r2SCAN run on Cu6P (P4/mmm, #123) finished: crystallographic density Dx = 7.93 g/cm^3, energy relative to the most stable decomposition products = 54 meV atom⁻¹, cohesive energy of the solid = 3.82 eV/atom, density of states at the Fermi level = 0.34 per eV per atom
vdW-DF3-opt2 run on SnSrSeS (I-4m2, #119) finished: crystallographic density Dx = 4.81 g/cm^3, energy relative to the most stable decomposition products = 55 meV atom⁻¹
r2SCAN run on AlRe2W (Fm-3m, #225) finished: crystallographic density Dx = 16.38 g/cm^3, energy relative to the most stable decomposition products = 47 meV atom⁻¹, density of states at the Fermi level = 0.47 per eV per atom
r2SCAN run on NaTeO3 (Ima2, #46) finished: crystallographic density Dx = 4.19 g/cm^3, energy relative to the most stable decomposition products = 98 meV atom⁻¹, cohesive energy of the solid = 3.70 eV/atom
PBE run on PtSiO4 (Cmcm) finished: crystallographic density Dx = 7.07 g/cm^3, energy relative to the most stable decomposition products = 250 meV atom⁻¹, cohesive energy of the solid = 5.15 eV/atom, density of states at the Fermi level = 0.06 per eV per atom
r²SCAN+rVV10 run on SrGeN2 (R-3m, #166) finished: crystallographic density Dx = 6.29 g/cm^3, energy relative to the most stable decomposition products = 504 meV atom⁻¹, cohesive energy of the solid = 4.21 eV/atom
r2SCAN run on SnCd2As2 (P-3m1, #164) finished: crystallographic density Dx = 6.68 g/cm^3, energy relative to the most stable decomposition products = 87 meV atom⁻¹, cohesive energy of the solid = 2.31 eV/atom, density of states at the Fermi level = 0.04 per eV per atom
r2SCAN run on Ti2TlCsO5 (Cm, #8) finished: crystallographic density Dx = 5.44 g/cm^3, cohesive energy of the solid = 5.61 eV/atom
r2SCAN run on Mg6SbPN2 (P4/mmm, #123) finished: crystallographic density Dx = 3.53 g/cm^3, cohesive energy of the solid = 3.38 eV/atom
r2SCAN run on MgCu2-type Al2Ca finished: crystallographic density Dx = 2.46 g/cm^3, cohesive energy of the solid = 3.45 eV/atom, density of states at the Fermi level = 0.408 per eV per atom [observed: density 2.405 g/cm³ (X-ray density)]
r²SCAN+rVV10 run on RhMg2BaH8 (P-3m1, #164) finished: crystallographic density Dx = 3.78 g/cm^3, energy relative to the most stable decomposition products = 20 meV atom⁻¹, cohesive energy of the solid = 2.98 eV/atom, density of states at the Fermi level = 0.13 per eV per atom
r²SCAN+rVV10 run on sodium aluminum hexafluoride (R-3, #148) finished: crystallographic density Dx = 2.84 g/cm^3, energy relative to the most stable decomposition products = 12 meV atom⁻¹, cohesive energy of the solid = 4.67 eV/atom [observed: Na3AlF6 (cryolite, P21/c): density 2.97 g/cm³ (298 K)]
r2SCAN run on K3Cu8Te10 (Immm) finished: crystallographic density Dx = 5.64 g/cm^3, energy relative to the most stable decomposition products = -5 meV atom⁻¹, cohesive energy of the solid = 3.07 eV/atom, density of states at the Fermi level = 0.26 per eV per atom
r²SCAN+rVV10 run on Zn3Au3Cs2 (P3m1, #156) finished: crystallographic density Dx = 7.67 g/cm^3, energy relative to the most stable decomposition products = 31 meV atom⁻¹, cohesive energy of the solid = 2.48 eV/atom, density of states at the Fermi level = 0.31 per eV per atom
r2SCAN run on AlMo2Ti2C3 MAX phase finished: crystallographic density Dx = 6.28 g/cm^3, energy relative to the most stable decomposition products = -13 meV atom⁻¹, cohesive energy of the solid = 6.53 eV/atom, density of states at the Fermi level = 0.34 per eV per atom [observed: density 6.15 g/cm³ (ceramic, 99% dense)]
r²SCAN+D4 run on BiLiS2 (P-3m1, #164) finished: crystallographic density Dx = 5.47 g/cm^3, energy relative to the most stable decomposition products = 14 meV atom⁻¹
r²SCAN+rVV10 run on ordered MnSe0.75S0.25 (R-3m, #166) finished: crystallographic density Dx = 5.35 g/cm^3, energy relative to the most stable decomposition products = 30 meV atom⁻¹, cohesive energy of the solid = 4.07 eV/atom
r2SCAN run on In2Zn4O7 (P63/mmc, #194) finished: crystallographic density Dx = 6.11 g/cm^3, energy relative to the most stable decomposition products = 79 meV atom⁻¹, cohesive energy of the solid = 3.99 eV/atom
r2SCAN run on ThW2O8 (P422) finished: crystallographic density Dx = 7.64 g/cm^3, cohesive energy of the solid = 6.79 eV/atom
PBEsol run on hafnium monohydride (P-3m1, #164) finished: crystallographic density Dx = 12.40 g/cm^3, density of states at the Fermi level = 0.44 per eV per atom
r2SCAN run on SnPd5As (P4/mmm, #123) finished: crystallographic density Dx = 10.60 g/cm^3, energy relative to the most stable decomposition products = -30 meV atom⁻¹, cohesive energy of the solid = 4.28 eV/atom, density of states at the Fermi level = 0.53 per eV per atom
r²SCAN+rVV10 run on SbAs3S6 (P-1, #2) finished: crystallographic density Dx = 3.68 g/cm^3, energy relative to the most stable decomposition products = 10 meV atom⁻¹, cohesive energy of the solid = 3.24 eV/atom
r²SCAN+rVV10 run on Y3RuI3 (P21/m) finished: crystallographic density Dx = 5.63 g/cm^3, energy relative to the most stable decomposition products = -9 meV atom⁻¹, cohesive energy of the solid = 4.58 eV/atom, density of states at the Fermi level = 0.27 per eV per atom
r²SCAN+rVV10 run on BaNb2O6 (Pbcn) finished: crystallographic density Dx = 5.35 g/cm^3, energy relative to the most stable decomposition products = 41 meV atom⁻¹, cohesive energy of the solid = 6.78 eV/atom [observed: BaNb2O6 (orthorhombic): density 5.44 g/cm³ (298 K)]
r2SCAN run on SnN2H6Br2 (C2, #5) finished: crystallographic density Dx = 2.98 g/cm^3, energy relative to the most stable decomposition products = -2 meV atom⁻¹, cohesive energy of the solid = 3.21 eV/atom
r2SCAN run on Ca4MgRh6Sb6 (Im-3m) finished: crystallographic density Dx = 7.20 g/cm^3, energy relative to the most stable decomposition products = 20 meV atom⁻¹, cohesive energy of the solid = 4.24 eV/atom, density of states at the Fermi level = 0.37 per eV per atom
r2SCAN run on LiCa2MnH6 (Fm-3m) finished: crystallographic density Dx = 2.73 g/cm^3, energy relative to the most stable decomposition products = -6 meV atom⁻¹, cohesive energy of the solid = 2.83 eV/atom
r²SCAN+rVV10 run on AgTl3I4 (I-43m, #217) finished: crystallographic density Dx = 7.19 g/cm^3, energy relative to the most stable decomposition products = 18 meV atom⁻¹, cohesive energy of the solid = 2.61 eV/atom
PBE run on Pt3B2 (R-3c, #167) finished: crystallographic density Dx = 16.14 g/cm^3, energy relative to the most stable decomposition products = 11 meV atom⁻¹, cohesive energy of the solid = 6.04 eV/atom, density of states at the Fermi level = 0.14 per eV per atom
r²SCAN+D4 run on Sc2Br3Cl3 (P31m) finished: crystallographic density Dx = 3.16 g/cm^3, energy relative to the most stable decomposition products = 6 meV atom⁻¹
PBEsol run on Mo2AlB (P63/mmc) finished: crystallographic density Dx = 7.12 g/cm^3, density of states at the Fermi level = 0.63 per eV per atom
r2SCAN run on sodium bismuth disulfide (R-3m, #166) finished: crystallographic density Dx = 5.15 g/cm^3, energy relative to the most stable decomposition products = -95 meV atom⁻¹, cohesive energy of the solid = 3.20 eV/atom